First-principles data

Compound	System	Theory	Remark	Result
α-cristobalite SiO2(101) with 4.9 single silanols per nm²	band of the Si-O stretch of OH bonded to Si (mixed with the bend of OH bonded to Si; motion of the slab's own bonds; 5 modes per cell) at the reacting site before the step Y-O-H* + HfCl4 → Y-O-HfCl3* + HCl (earlier: YCp3 binds at O-H and loses Cp as CpH, then H2O replaces the grafted group's Cp with OH, releasing CpH (twice)), 1.6 nm² cell	PBEsol	not checked against measurements; one OH had gained or lost an atom beforehand, which the equation doesn't show	absolute IR intensity A per cell (E-field perpendicular to the surface) 190 km/mol
clean Si(001)-2×1, with its top two layers of Ge	band of the rock of AsH2 bonded to Ge (one mode per cell) at the reacting site after the step AsH3(g) → AsH2* + H* (at the two atoms of one dimer (bare Ge and bare Ge)), 2.4 nm² cell	rev-vdW-DF2	not checked against measurements; the product may have lower forms	absolute IR intensity A per cell (E-field perpendicular to the surface) 1.8 km/mol
pristine Rh(111) slab	band of the skeletal bend at B bonded to two F and two Rh (mixed with the symmetric B-F stretch of F bonded to B; the higher in wavenumber of 2 such; one mode per cell) at the reacting site before the step F* + BF2* → BF3 (earlier: BF3 dissociates at its bond to F), 1.0 nm² cell	r2SCAN+rVV10	not checked against measurements	absolute IR intensity A per cell (E-field perpendicular to the surface) 15 km/mol
β-Si3N4(0001) with 6.0 NH2 and 6.0 NH per nm²	band of the Si-N stretch of NH2 bonded to Si (3 modes per cell) at the reacting site after the step N-H* + HfBr4 → N-HfBr3* + HBr, 1.5 nm² cell	rev-vdW-DF2	not checked against measurements; the product may have lower forms; less sure, as it couples to atoms that were held	absolute IR intensity A per cell (E-field perpendicular to the surface) 100 km/mol
amorphous InGaZnO4 with a surface OH density of 6.9 nm⁻²	band of the Ga-O stretch of OH bonded to Ga (the higher in wavenumber of 2 such; one mode per cell) at the reacting site before the step O-H* + O-AlMe2* → (O)2AlMe* + CH4 (earlier: AlMe3 monomer binds at O-H and loses Me as CH4), 1.2 nm² cell	PBEsol	not checked against measurements; one small patch, and a learned potential made the glass; rough, from few k-points	IR band intensity per simulation cell (sum over both field directions parallel to the surface) 250 km/mol
hydroxylated monoclinic HfO2(-111), with 2.3 terminal OH and 2.3 bridging OH per nm²	band of the C-H stretch of CH2 bonded to Al and C (the higher in wavenumber of 2 such; one mode per cell) at the reacting site after the step O-H* + AlEt3 → O-AlEt2* + C2H6, 1.3 nm² cell	PBEsol	not checked against measurements; the product may have lower forms	absolute IR intensity A per cell (E-field perpendicular to the surface) 5.1 km/mol
hydroxylated α-Al2O3(0001) surface with 15.3 bridging OH groups per nm²	band of the antisymmetric C-H stretch of CH2 bonded to C and Ru (2 modes per cell) at the reacting site after the step Ru(dmbd)(CO)3 → Ru(dmbd)(CO)2* + CO (dmbd = 2,3-dimethylbutadiene), 1.4 nm² cell	PBEsol	not checked against measurements; the product may have lower forms	absolute IR intensity A per cell (E-field perpendicular to the surface) 0.1 km/mol